Computed values

compound; space group; method; ΔEf [eV atom⁻¹]
orthorhombic Zr₂NiAl; Pmm2, no. 25; PET-OMat-S (machine-learned potential); -0.33